With LDA, we obtain for Tl2Sc2As2O in I4/mmm (on the lattice of K2Sc2As2O) a theoretical band gap of 0.0 eV.
Calculations on NbPtCu4 in F-43m (+2.4% biaxial strain in the (001) plane) with SG4 yield a theoretical band gap of 0.0 eV.
Calculations on ordered W0.75Mo0.25O3 in Pmm2 with rev-vdW-DF2 yield a theoretical band gap of 0.3 eV.
With HSE06, we obtain for SrAg2Hg6 in Immm a theoretical band gap of 0.0 eV.